DFT results

Q: What does r2SCAN give for YZn4Ag in F-43m, cubic?
A: The ΔEf is -0.21 eV per atom.

Task: estimate the HSE06 result for Zn2Ga2Sn2Sb5As in C2.
Answer: ΔEf -0.14 eV per atom

Task: estimate the revTPSS result for NbRhNi in I4mm, tetragonal (remark: doubtful: it includes the strain energy of another functional's geometry).
Answer: ΔEf -0.28 eV per atom

Task: estimate the MACE-MPA-0 (machine-learned potential) result for GaAlBN3 in Imm2, orthorhombic.
Answer: ΔEf -0.79 eV per atom

Task: estimate the vdW-DF-C09 result for Al5P2Sb2As in P1.
Answer: ΔEf -0.37 eV per atom

Task: estimate the r2SCAN result for BaIrNiCu in R3m, rhombohedral.
Answer: ΔEf -0.12 eV per atom

Task: estimate the vdW-DF result for CsLiZn2P2 in P-3m1, trigonal.
Answer: ΔEf -0.61 eV per atom

Q: What does LDA give for Al3P2As in I-4m2, tetragonal?
A: The ΔEf is -0.56 eV per atom.